Within r2SCAN meta-GGA, Ca vacancy in CaSi in Cmcm (remark: this method missed its lab check on diffusion in compounds; uses lower magnetic states in which it wasn't relaxed) is found to have an effective formation energy (stoichiometric crystal at 300 °C) of 1.41 eV.
the aqueous cleavage of the Si-N bond of Si(NHSiH3)(NH2)2-NH2 (a cluster model of silicon nitride) by H3PO4 (3 further explicit waters, etchant at 1 mol/L, associative path) was studied in ωB97M-V/SMD//B3LYP-D4 (remark: this method missed its lab check; in ωB97M-V/SMD it lies below a neighboring minimum, so is no barrier from that side), where its Gibbs energy of the second transition state relative to the separated reactants (2 H transfers, 25 °C) equals -14.9 kJ/mol.
An O atom (bonded to 2 In and 1 Zn; to 3 In and 1 Zn without the defect; 3.18 Å from the defect) at interstitial H (charge -1; as H on metal; nearest metals Ga at 1.6 Å, Zn at 2.1 Å, Zn at 3.0 Å, In at 3.2 Å and Zn at 3.3 Å) in amorphous In-Ga-Zn oxide (In:Ga:Zn = 1:1:2) was studied in r2SCAN meta-GGA (remark: such values missed their lab check; a learned potential made the glass; usually not the lowest form at this charge; includes a lasting rearrangement of the glass), where its quadrupole coupling C_Q of ¹⁷O equals 3.86 MHz and its field-gradient asymmetry η equals 0.47.
a single Si adatom on Co(0001) was studied in RPBE (remark: the same calculation in r2SCAN+rVV10 missed its lab check on barriers), where its hopping diffusion barrier in the easiest direction equals 0.065 eV.
An isolated [110] nanowire with a diameter of 0.98 nm, made of intermetallic RhAl in Pm-3m (24 atoms per repeat, as Al12Rh12) was studied in RPBE on rescaled r²SCAN geometries (remark: this method missed its lab check on elements' work functions), where its work function equals 4.32 eV.
F occupying the oxygen site in a-Ga2O3 (at an O site originally bonded to Ga at 1.81 Å, Ga at 1.87 Å, Ga at 1.92 Å, Fermi level at the conduction band minimum, against ½F2 and ½O2) was studied in DD-PBE0 (remark: a learned potential made the glass; not checked against measurements; one site in one model; includes a lasting rearrangement of the glass), where its formation energy (charge -1) equals -0.22 eV.
Within transition-state theory on r²SCAN+rVV10, the reaction SiH4(g) → SiH3* + H* (dissociative adsorption) at two neighbouring rebonded atoms at a step's foot (bare Ge and bare Ge) on Si(001)-(2×1):H surface with SB steps of the rebonded type, bare only at the reaction site (4.73 nm² cell) (remark: this method missed its lab check on barriers) is found to have a log10 of the rate of crossing the barrier in s⁻¹ (from the gas at 1 Torr, per free site, 400 °C) of 4.1, a log10 of the rate of crossing the barrier in s⁻¹ (from the gas at 1 Torr, per free site, 600 °C) of 4.0, a log10 of the rate of crossing the barrier in s⁻¹ (from the gas at 1 Torr, per free site, 800 °C) of 3.9, a log10 of the rate of crossing the barrier in s⁻¹ (from the gas at 1 Torr, per free site, 1000 °C) of 3.9, a log10 of the rate constant of crossing the barrier in s⁻¹ (from the adsorbed state, 400 °C) of 11.3 and a log10 of the rate constant of crossing the barrier in s⁻¹ (from the adsorbed state, 600 °C) of 11.4.
Within PBE0-D3(BJ)//ωB97X-D3(BJ), the unimolecular decomposition of IrHF(g) to IrH(g) and F(g) (remark: not checked against measurements; a ground state's spin is unsure) is found to have a bond dissociation energy at 0 K of 3.84 eV.
Within PBE0-D3(BJ) on r²SCAN+rVV10 geometries, the reaction Ge-O + HF → Ge-F + H-O of one molecule with one Ge-O bond in amorphous GeO2 (at one 1.75 Å bond picked as typical, with the attacked Ge bonded to 4 O, and the leaving O to 2 Ge at an angle of 132° to the bond) (remark: a learned potential made the glass; the attacked bond doesn't fully break) is found to have a calculated gap of the cell at Γ (at the transition state) of 5.69 eV and a calculated gap of the cell at Γ (in the product) of 5.71 eV.
Within optB88-vdW//r²SCAN+rVV10, Mo(CO)6 adsorbed on a full inhibitor layer of hexanethiol (bound by HexSH → C6H13S* + ½ H2; 6.1 per nm²) on bare W(110) (1.48 nm² cell) (remark: not checked against measurements) is found to have a molecular adsorption energy (negative if bound) of -0.34 eV.
Within CCSD(T)//ωB97X-D3(BJ), the gas-phase DEA reaction CF2ClBr + e⁻ → CFClBr + F⁻ (remark: not checked against measurements) is found to have a thermochemical threshold energy at 0 K of 1.52 eV.
A Cl atom (bonded to Hf) of intact adsorbed HfCl4 on Ru(0001), with a quarter layer of O in hcp hollows (2×2) (coverage 0.99 per nm²) was studied in r²SCAN+rVV10, where its bond length Cl-Hf equals 2.33 Å and its height above the adsorbate-free surface's top heavy atom equals 3.6 Å.
Within DFT (PBEsol), the Ca atom adsorbed on Ca/Si-terminated CaSi2(11-20) (R-3m phase) (top atoms shifted to the lowest form found in the cut's own cell) (remark: not checked against measurements; its lowest form is Si vacancy plus Si adatom plus Ca adatom; may include the magnetism of the slab's underside; uses lower magnetic states in which it wasn't relaxed; this form of the face wouldn't be stable in equilibrium) is found to have an effective formation energy (against the bulk, stoichiometric crystal at 300 °C) of 0.56 eV.
Within ωB97M-V//r²SCAN+rVV10, the etch step *HfF2 + *O + HF(g) + H2O(g) → *HfF2-F + *O-H + H2O(g) (HF splitting its H-F bond over HfF2 and O, with H2O as the proton's relay) on fluorinated monoclinic HfO2(001), with 7.6 bridging F per nm² (1.06 nm² cell) (remark: not checked against measurements; the surface is metastable, as it has a lower form) is found to have a co-adsorption energy of both molecules before reaction (negative if bound) of -1.99 eV, a reaction energy (from the separated reactants to the separated products) of -1.66 eV, a reaction energy (from the separated reactants to the adsorbed products, before desorption) of -2.26 eV and a desorption energy of the gaseous product of 0.60 eV.
An ordered monolayer of the sulfonic acid C4H10O3S (R-SO3H → RSO3* + H*, R = butyl, H* on a surface anion) on bare monoclinic WO3(001) (3.69 molecules per nm², 2 per cell) was studied in BEEF-vdW on rev-vdW-DF2 geometries (remark: this kind of calculation missed its lab check; such changes were mostly too negative; protons moved, so the layer isn't quite the equation's product), where its change in work function on coating (the step in the vacuum level, with no band bending) equals -0.95 eV.
Within r2SCAN meta-GGA, the 12 non-hydroxyl O atoms (those within 4 Å of the defect) at interstitial H (charge +1; as a hydroxyl; nearest metals In at 2.5 Å, Zn at 2.5 Å, Zn at 2.7 Å, Zn at 2.7 Å and In at 2.7 Å) in amorphous InGaZnO4 generated with a cooling rate of 270 K/ps (remark: not checked against measurements; a learned potential made the glass; without the cell's charged background, about 0.2 eV higher per unit of positive charge) is found to have a mean initial-state O 1s binding-energy shift (relative to the same atoms without the defect) of 0.17 eV.